{"formula": "BaAsSe3", "sg": "P21/c", "case": "interstitial H", "xc": "r2SCAN+rVV10 with HSE06 band edges", "zero-phonon energy for hole capture at a centre of charge -1 [eV]": 1.26, "Franck-Condon shift d_FC for capture of a hole by a center of charge -1 [eV]": 0.61, "peak emission energy E_em for hole capture at charge -1 (if radiative) [eV]": 0.65, "300 K emission peak width (FWHM) for capture of a VBM hole by the -1 charge state [eV]": 0.42}
{"formula": "IrPTe", "sg": "Pbca", "case": "Ir vacancy", "xc": "HSE06", "remark": "further charges may be stable", "triple donor level (3+/2+) above E_v [eV]": 0.04, "triple donor level (3+/2+) below E_c [eV]": 1.49, "double donor level (2+/1+) above E_v [eV]": 0.22, "double donor level (2+/1+) below E_c [eV]": 1.31, "donor level (1+/0) above E_v [eV]": 0.37, "donor level (1+/0) below E_c [eV]": 1.16}
{"formula": "MgScZr2N4", "sg": "Imma", "case": "neutral N vacancy, site 8i at 0.25 0.25 0.5, N-rich", "xc": "r2SCAN", "ΔE_f [eV]": 4.25}
{"formula": "cubic BaSnO3", "sg": "Pm-3m", "case": "interstitial O", "xc": "HSE06", "zero-phonon energy for electron capture at a centre of charge +1 [eV]": 1.95, "reorganization energy for electron capture by the q = +1 defect [eV]": 1.10, "average phonon energy for electron capture in charge state +1 [meV]": 105, "lower bound on the HR factor for electron capture at charge +1": 10.5, "classical barrier height E_b for radiationless electron capture at defect charge +1 [eV]": 0.16, "emission peak energy for radiative electron capture in charge state +1 [eV]": 0.85}